Calculations on a defect pair of a Ca dopant on a Ga site and a H interstitial (Ca_Ga–H_i) in beta-Ga2O3 (charge +1, spin 1/2, on the Ga site with 6 O at a mean 2.00 Å, about C1 symmetry, nucleus: Ca with 6 O at 2.14 to 2.31 Å, part of the defect, 2.31 Å from the atom with the most spin) with r2SCAN on HSE06 geometries yield a C_Q(⁴³Ca) of 4.00 MHz and a ∫(ρ↑ − ρ↓) dV over the atom's Voronoi cell of -0.003 electrons. Calculations on the band of the bend of OH bonded to two Hf (the 4th highest in wavenumber of 5 such; one mode per cell) at the reacting site before the step O-H* + MoO2Cl2 → O-MoO2Cl* + HCl on amorphous HfO2 surface carrying 6.7 × 10¹⁴ OH/cm² (computational cell 1.2 nm² in area) with DFT-PBEsol (remark: such values missed their lab check in r2SCAN+rVV10; one small patch, and a learned potential made the glass) yield a harmonic wavenumber of 745 cm-1. With r2SCAN+rVV10, we obtain for an unsupported (-111) nanosheet comprising 6 cationic layers of m-HfO2 (P21/c) (bare, defects per 44 Å²: 2 Sm on Hf and 1 V_O, dopant position: cation layer 1 (surface)) (remark: not checked against measurements) a mean Δ bond vector, doped vs undoped, in cation layer 1 from the dopant-side face of 0.50 Å, a mean Δ bond vector, doped vs undoped, in cation layer 2 from the dopant-side face of 0.08 Å, a mean Δ bond vector, doped vs undoped, in cation layer 3 from the dopant-side face of 0.02 Å, a mean Δ bond vector, doped vs undoped, in cation layer 4 from the dopant-side face of 0.01 Å, a mean Δ bond vector, doped vs undoped, in cation layer 5 from the dopant-side face of 0.01 Å and a mean Δ bond vector, doped vs undoped, in cation layer 6 from the dopant-side face of 0.01 Å. Calculations on Mo/Si-terminated tetragonal MoSi2(110) with one Mo atom at 4.6 Å depth replaced by S (off-site relaxation of S) with rev-vdW-DF2 yield a S z-coordinate relative to the top atoms of the clean slab (positive towards vacuum) of -4.05 Å, a Δr(S) relative to the lattice site of 0.89 Å, a S–Si NN distance of 2.28 Å, a S–Mo NN distance of 2.56 Å, a q_Bader(S) of -1.28 e and a largest atomic displacement in the host lattice of 0.34 Å. Calculations on the uncharged aqueous species [CrO2(C3H3O4)(OH)(H2O)] (trigonal bipyramidal, singlet, ligand bound by 1 carboxyl O, protonated at carboxyl O; ligand, in any protonation state: malonate) with ωB97M-V/SMD//B3LYP-D4 with 12 explicit outer waters (remark: a species may have a lower form) yield a total intrinsic atomic orbital (IAO) charge on the outer waters of 0.27 e. Calculations on the reaction Ru(Me-amd)2(CO)2* → Ru(Me-amd)2(CO)* + CO* on Ru(10-15) precovered with 5.9 CH3 per nm² (1.69 nm² cell, Me-amd: N,N'-dimethylacetamidinate) with optB88-vdW//rev-vdW-DF2 (remark: the same calculation in rev-vdW-DF2 missed its lab check on clean surfaces' barriers; the saddle has no imaginary mode on a rigid slab; the layer rearranges into a higher form than its reference, and a lower one may exist; the search may have missed a lower arrangement of the layer) yield an energy of the activated complex relative to the reactant in the gas phase of -1.64 eV and a ΔΔE_TS (covered − clean, each vs. gas phase) of 3.43 eV. With r2SCAN+rVV10, we obtain for AbBcBbA BcCaCcB-stacked bilayer WSi2N4 with parallel layer orientation (out-of-plane pressure of 4 GPa, stacking labeled bottom to top, anions in uppercase) (remark: not checked against measurements) a valence-band maximum (VBM) at Γ vs. vacuum above the slab of -4.869 eV, a projected weight of the highest-energy valence band state on layer 1 from the bottom of 95 %, a projected weight of the highest-energy valence band state on layer 2 from the bottom of 5 %, an E_CBM(K) − E_vac (top side) of -2.927 eV, a projected weight of the lowest-energy conduction band state on layer 1 from the bottom of 0.00 % and a projected weight of the lowest-energy conduction band state on layer 2 from the bottom of 100 %. With r2SCAN ΔSCF, we obtain for the nearest metal to an H on metal at an O vacancy holding one H (charge -1; with two electrons trapped on metals) in amorphous multicomponent oxide with In, Ga and Zn cations in a mole ratio of 4:2:3 (remark: not checked against measurements; a learned potential made the glass; some sites may ionize in a larger cell; some sites include a lasting rearrangement of the glass; most sites are probably less stable than at charge +1) a 1σ width of the Ga 2p core-level shift (CLS) distribution for the 8 sites where that species is Ga of 0.27 eV. With PBEsol on HSE06 geometries, we obtain for a defect pair of a C dopant on a P site and a P antisite on the In site (C_P–P_In) in zinc-blende InP (No. 216) (q = 0, S = 1/2, approximate Cs symmetry) an integrated spin density summed over all C sites of 0.05 electrons, an integrated spin density summed over all In sites of 0.23 electrons and an integrated spin density summed over all P sites of 0.72 electrons. With r2SCAN+rVV10, we obtain for the etch step HBr(g) → Br (on 1 Zr) + H (on 1 O), with the surface's Zr-F and Zr-F formed, and O-Zr and Zr-F parted (HBr splitting its H-Br bond, starting over Zr and O) on fluorinated monoclinic ZrO2(-111), with 18.0 F per nm² (simulation box with 1.33 nm² in-plane area) (remark: not checked against measurements; the surface is metastable, as it has a lower form) a binding energy of the reactant to the surface (negative if bound) of -0.36 eV and a reaction energy ΔE_r (product relative to isolated reactants) of 0.45 eV. Calculations on the aqueous oxidation of the Si-C bond of Si(OSiH3)(OH)2-CH3 (a cluster model of a low-k organosilicate) by H2SO5 (3 further explicit waters, etchant at 1 mol/L, its parts already together, multistep oxidation) with LC-ωPBE-D3(BJ)/SMD//B3LYP-D4 (remark: this method missed its lab check) yield an activation free energy at 25 °C (largest rise from the reactants or any earlier minimum) of 174.2 kJ/mol and a log10 of the reaction rate per bond in 1/s from the Eyring equation at 25 °C with the preassociated etchant complex at 1 M of -17.7. With r2SCAN+rVV10, we obtain for a C dangling-bond centre (C adatom, hollow site, three Si neighbours) near the SiO2 interface of polar-face 4H-SiC, model 3 (0.5 Å into the amorphous SiO2 from interface 1, the Si face, (0001), of 4H-SiC against SiO2, total charge 0, reaction: C• + H2 → C-H + H) (remark: one path at one site in one model; the reactants have a lower arrangement; the same calculation in HSE06 missed its lab check) a forward activation energy of 0.08 eV. Calculations on a defect pair of a Sc dopant on a Mg site and a H interstitial (Sc_Mg–H_i) in periclase (MgO) (charge +1, spin 1/2, about C3v symmetry, nucleus: Mg with 1 H at 1.88 Å and 6 O at 2.04 to 2.24 Å, 1.88 Å from the atom with the most spin, mean of 3 alike) with PBEsol on HSE06 geometries (remark: this charge is never the stable one; the isotropic part lacks core polarization) yield an isotropic part of the ²⁵Mg hyperfine tensor of 1.23 MHz and a ²⁵Mg axial hyperfine parameter b (A∥ = a + 2b) of -0.46 MHz. With RPBE on r2SCAN+rVV10 geometries, we obtain for a short-circuited metal-insulator-metal stack (metal: Mo(110), insulator: wurtzite Al0.67Sc0.33N(0001)) (8 cation planes thick, ordered alloy with zigzag chains of the rarer cation, bcc Mo strained to fit the film, single domain, with Si in place of all the outermost cations at its top interface, at the top electrode) (remark: the same calculation in r2SCAN+rVV10 missed its lab check; an interface reacted; includes any change in the interface's bonding) a Δφ_Bn on switching P from pointing toward the electrode to pointing away from it of -1.15 eV. Calculations on an In atom (bonded to 5 O; 3.45 Å from the defect) at interstitial H (charge +1; as a hydroxyl; nearest metals Zn at 2.4 Å, In at 2.7 Å, In at 2.8 Å, In at 3.0 Å and In at 3.5 Å) in a-InZnO (In:Zn = 5:1) with HSE06 on r2SCAN geometries (remark: such values missed their lab check, which had only other elements; a learned potential made the glass) yield a ¹¹⁵In nuclear quadrupole coupling constant (C_Q) of 219 MHz. Calculations on H2 adsorbed on bare rutile SnO2(110) (coverage 0.78 per nm², intact) with RPBE-D3//r2SCAN+rVV10 (remark: depends on the slab's thickness; at best metastable, as a reacted form is lower in r2SCAN+rVV10) yield an electronic adsorption energy ΔE_ads, exothermic negative of -0.13 eV.